First-principles data

| crystal | system | theory | remark | O K-edge XANES onset energy at σ = 0.25 Mb [eV] | center of gravity of the O K-edge absorption from 528 to 548 eV [eV] | O K-edge XAS peak position (1st of 2 peaks) [eV] | energy position of oxygen K-edge XANES peak 2 of 2 [eV] |
|---|---|---|---|---|---|---|---|
| amorphous InGaZnO4 | O atom (of a hydroxyl; neighbours Ga at 1.95 Å (which has 4 O), In at 2.31 Å (5 O), In at 2.37 Å (5 O); H at 0.983 Å; 0.98 Å from the defect) at interstitial H (charge +1; as a hydroxyl; nearest metals Ga at 2.4 Å, Ga at 2.6 Å, In at 2.7 Å, In at 2.8 Å and In at 2.8 Å), 1 eV broadening, energy scale calibrated to ZnO's measured peak | r2SCAN with a full core hole | such values missed their lab check; a learned potential made the glass | 533.65 | 539.43 | 538.4 | 544.9 |